With PBEsol ΔSCF on r2SCAN+rVV10 geometries, we obtain for a surface Ru atom (bonded to H, O and 9 Ru; 1.1 Å below the adsorbate-free surface's top heavy atom; one of 2 alike) beside reacted B2H6 (split into B2H5 (on Ru) and H (on Ru)) on Ru(0001)-(2×2) with 0.25 ML of O in hcp sites (θ = 0.99 nm⁻²) (remark: its lab check passed, but had no case like this; other products may be lower) a core-level Ru 3d5/2 binding energy (from the Fermi level, calibrated to one measured line) of 280.06 eV and a core-level Ru 3d5/2 binding-energy shift (relative to the substrate's own line) of 0.07 eV.